DFT results

| Crystal | Space group | Functional | Result | measured |
|---|---|---|---|---|
| Sn₂HfRuO₆ | Fm3̄m | GGA-PBEsol | density 7.945 g/cm³; mean distance to the nearest neighbour 2.134 Å; lattice constant a 8.002 Å; mean distance from the Sn site to its 12 nearest neighbours 2.830 Å | - |
| alpha-CuInSe₂ | - | r²SCAN | density 5.679 g/cm³; mean distance to the nearest neighbour 2.473 Å; lattice constant a 5.805 Å; lattice constant c 11.67 Å; mean distance from the In site to its 4 nearest neighbours 2.621 Å | density 5.77 g/cm³ (chalcopyrite), a = 5.773, c = 11.55 Å (chalcopyrite, 300 K) |
| tetragonal BaTiO3 | P4mm | r²SCAN | density 5.967 g/cm³; mean distance to the nearest neighbour 2.085 Å; lattice constant a 3.972 Å; lattice constant c 4.113 Å; shortest distance from Ti to another atom 1.821 Å | density 6.017 g/cm³, a = 3.992, c = 4.032 Å (tetragonal perovskite) |
| Sn₂GeAl₅ | P3m1 | r²SCAN | density 4.093 g/cm³; mean distance to the nearest neighbour 2.698 Å; lattice constant a 4.184 Å; lattice constant c 11.91 Å; mean distance from the Al site to its 4 nearest neighbours 2.701 Å | - |
| SnSi₃C₄ | R3m | GGA-PBEsol | density 4.156 g/cm³; mean distance to the nearest neighbour 1.859 Å; lattice constant a 2.982 Å; lattice constant c 39.07 Å; mean distance from the Sn site to its 4 nearest neighbours 2.119 Å | - |
| GeSc₂S₂Te₂ | I4̄m2 | GGA-PBE | density 4.606 g/cm³; mean distance to the nearest neighbour 2.700 Å; lattice constant a 5.750 Å; lattice constant c 10.51 Å; mean distance from the Sc site to its 6 nearest neighbours 2.820 Å | - |
| BiLiOS | P4/nmm | PBE+D3(BJ) | density 6.849 g/cm³; mean distance to the nearest neighbour 2.359 Å; lattice constant a 3.891 Å; lattice constant c 8.454 Å; mean distance from the Bi site to its 4 nearest neighbours 2.325 Å | - |
| AuLi7O4 | R-3m | GGA-PBE | density 3.332 g/cm³; mean distance to the nearest neighbour 1.830 Å; lattice constant a 6.052 Å; lattice constant c 14.59 Å; mean distance from the Au site to its 2 nearest neighbours 2.039 Å | - |